First-principles data

compound  space group  functional  real part ε1 of the complex permittivity for 633 nm light  imaginary dielectric function ε2(633 nm)
Ga7Cu5Sr  Imm2, no. 44  DFT (r2SCAN)  -16  33
In5Rh2Y  Immm, no. 71  DFT (r2SCAN)  -0.56  22
Zn2PtCa  Pnma, no. 62  DFT (r2SCAN)  -5.7  16
ScHfGa6  P4/mmm  DFT (r2SCAN)  -2.2  27